Simulation summary

## Pm-3m PrMg(100) on Fm-3m TbAs(100)
r²SCAN+rVV10 results
work of separation: 1.45 J m⁻²
minimum distance across the interface d$_{min}$: 2.96 Å
contact potential difference: -1.39 eV

## film of AgMg(110) on V-terminated vanadium aluminum carbide (0001)
r²SCAN+rVV10 results
work of separation: 3.09 J m⁻²
W$_{ad}$ (capped at 2γ_metal): 2.18 J m⁻²
contact angle (CA): 0 deg
film–substrate separation: 2.37 Å

## zirconium nitride (100) on a palladium(111) substrate
r²SCAN+rVV10 results
work of separation: 3.32 J m⁻²
minimum distance across the interface d$_{min}$: 2.64 Å
contact potential difference: -3.09 eV

## W(110) on GaN(10−10) (wurtzite structure)
r²SCAN+rVV10 results
remark: this method failed its lab check
work of separation: 2.93 J m⁻²
W$_{ad}$ (capped at 2γ_metal): 2.93 J m⁻²
contact angle (CA): 104 deg